{"formula": "monoclinic HfO2", "sg": "P2_1/c", "case": "Rh in an interstitial position, charge -1, atom: Rh with 4 O at 2.02 to 2.50 Å and 5 Hf at 2.55 to 2.83 Å, part of the defect", "xc": "PBEsol ΔSCF on r2SCAN geometries", "remark": "such values missed their lab check, which had only other elements", "Rh 3d XPS chemical shift vs. Rh on the Hf site (q = -1) [eV]": -3.14}
{"formula": "hafnium zirconium oxide (HfZrO4)", "sg": "Pc", "case": "Rh dopant on a Hf site, polar orthorhombic phase, Hf and Zr in alternate (001) planes, charge -3, atom: Rh with 4 O at 2.00 to 2.08 Å and 2 Zr at 2.74 to 2.85 Å, part of the defect", "xc": "HSE06 ΔSCF on r2SCAN geometries", "remark": "such values missed their lab check, which had only other elements", "Rh 3d XPS chemical shift vs. Rh on the Hf site (q = -1) [eV]": -2.98}